Computed values

amorphous InGaZnO4, O atom (bonded to 1 In, 1 Ga and 1 Zn; 3.06 Å from the defect) (the higher in coupling of 2 such) at an O vacancy holding one H (charge -1; as H on metal; the missing O was bonded to 2 In and 2 Zn; nearest metals Zn at 1.8 Å, Zn at 2.0 Å, In at 2.1 Å, In at 2.6 Å and Zn at 3.8 Å); DFT (r2SCAN) (remark: such values missed their lab check; a learned potential made the glass; it may ionize in a larger cell; metals trap two of the electrons, and in HSE06 such forms are almost never as stable as charge +1); quadrupole coupling C_Q of ¹⁷O: 5.13 MHz; field-gradient asymmetry η: 0.74
reaction Zr(MeCp)* + H* → Zr* + MeCpH* on Al-terminated D023-ZrAl3(110), MeCpH: 1-methylcyclopentadiene; harmonic transition-state theory on rev-vdW-DF2 (remark: this method missed its lab check on barriers; the path's real top is probably higher; a lower minimum lies just before the saddle; only an estimate, as no saddle converged); log10 of the forward rate constant in s⁻¹ (200 °C, per site at unit coverages): -19.4; log10 of the forward rate constant in s⁻¹ (300 °C, per site at unit coverages): -13.8; log10 of the forward rate constant in s⁻¹ (400 °C, per site at unit coverages): -9.8
reaction Rh(hfac)(CO)2* → Rh(CO)2* + hfac* on Rh(111) precovered with 7.6 O per nm², 1.57 nm² cell, hfac: hexafluoroacetylacetonate; RPBE//rev-vdW-DF2 (remark: the layer has a lower arrangement that the search missed; the barrier may be too high, as the path starts above the reactants' lowest state; the layer rearranges into a higher form than its reference, and a lower one may exist; the search may have missed a lower arrangement of the layer); energy of the transition state relative to the gas-phase reactant: 3.40 eV; energy of the transition state less that on the clean surface, both relative to the gas: 2.93 eV
gallium arsenide GaAs, defect pair of As on the Ga site and B substituting for Ga, charge +1, spin 1/2, about Cs symmetry, nucleus: As with 1 B at 2.13 Å, 2 Ga at 2.51 Å and 1 As at 2.65 Å, with the most spin; PBEsol on HSE06 geometries (remark: the isotropic part lacks core polarization; in a test radical the isotropic part was over 25% off the all-electron value); isotropic ⁷⁵As hyperfine coupling a: 234 MHz; axial ⁷⁵As hyperfine coupling b (A∥ = a + 2b): 75.5 MHz
rock-salt MgO with 2 Hf for Mg and 2 Mg vacancies in 16 formula units, lowest arrangement found, stress-free, space group C2/m, pseudocubic axes a ≤ b ≤ c; DFT (PBEsol) (remark: the same calculation in PBEsol on the r2SCAN+rVV10 structure missed its lab check); optical permittivity along a: 3.47; optical permittivity along b: 3.45; optical permittivity along c: 3.45
ferroelectric orthorhombic HfO2, defect pair of Al substituting for Hf and Al substituting for Hf, charge -1, spin 1/2, about C1 symmetry, nucleus: Al with 5 O at 1.87 to 2.18 Å, part of the defect, 2.73 Å from the atom with the most spin; hybrid DFT (HSE06) (remark: this charge is never the stable one; the electron may be partly the host's own); quadrupole coupling eQVzz/h of ²⁷Al: 6.52 MHz; field-gradient asymmetry η: 0.25; net spin on the atom (in its Voronoi cell): -0.001 electrons; net s spin on the atom (in its PAW sphere): -0.001 electrons; net p spin on the atom (in its PAW sphere): -0.001 electrons
the reaction Ru(cymene)(tmm)* + O* → Ru(cymene)* + CH2C(CH2)CH2O* on Ru(0001) precovered with 5.0 O per nm², 1.59 nm² cell, cymene: p-cymene, tmm: trimethylenemethane; rev-vdW-DF2 (remark: this method missed its lab check on clean surfaces' barriers; the clean surface's value is doubtful; DFT didn't follow the whole path; the clean surface's cell may differ in width; it binds differently on the clean surface); energy of the transition state less that on the clean surface, both relative to the gas: -0.21 eV
β-Si3N4(0001) with surface densities of 6.0 NH2/nm² and 6.0 NH/nm², etch step (*N)2SiF2 + HBr(g) → (*N)SiBrF2 + *NH (HBr breaking the Si-N back bond; once the site has reacted with 1 HF; the site also has a dative bond to *NH2), lateral cell area of 1.50 nm²; r2SCAN+rVV10 (remark: not checked against measurements; other bonds change too); reaction energy (from the separated reactants to the product, at the best site found): -0.91 eV
bare AlN(10-10), ordered monolayer of the phosphonic acid C12H27O3P (R-PO(OH)2 → RPO3H* + H*, R = dodecyl, H* on a surface anion); optB88-vdW on rev-vdW-DF2 geometries (remark: this kind of calculation missed its lab check; at one density or more, protons moved, so the layer isn't quite the equation's product; at one density or more, the molecules pull a cation off the surface, and may etch it); packing density with the lowest energy per molecule (out of 2.59, 3.24 and 4.32): 3.24 molecules/nm²
short-circuited RuO2(100)/Hf0.5Zr0.5O2(001)/RuO2(100) capacitor with a polar Pca2_1 film and O-terminated electrodes, 8 cation planes thick, ordered alloy, rutile RuO2 strained to fit the film, abrupt single-domain model, polarization counted from cubic fluorite, with 1/2 O removed and 1/2 N added for each outermost cation at its top interface, polarized away from the top interface; r2SCAN+rVV10 (remark: not checked against measurements; an electrode reconstructed; sensitive to spin); electric displacement field in the film's middle: 41.4 μC/cm²
sapphire (Al2O3), defect pair of Hf substituting for Al and a missing O atom, net charge +1 e; DFT (r2SCAN) (remark: such values missed their lab check); initial-state O 1s binding-energy shift from the perfect crystal (mean over 2 atoms 3.0 Å from the defect's centre): 0.43 eV; initial-state O 1s binding-energy shift from the perfect crystal (one atom 3.2 Å from the defect's centre): 0.58 eV; initial-state O 1s binding-energy shift from the perfect crystal (one atom 3.3 Å from the defect's centre): 0.44 eV
beta-Ga2O3 (010) (clean surface), surface Ga atom (bonded to 3 O, and to Cl of the adsorbate; 0.2 Å below the adsorbate-free surface's top heavy atom) beside reacted HCl (split into Cl (on Ga) and H (on O)), surface concentration Γ = 0.73 nm⁻²; r2SCAN ΔSCF on r2SCAN+rVV10 geometries (remark: its lab check passed, but had no case like this; the surface is metastable, as it has a lower form; its calibration, in a metal, may not carry over; other products may be lower); core-level Ga 2p3/2 binding energy (from the vacuum level of the adsorbate-free surface, calibrated to one measured line): 1123.11 eV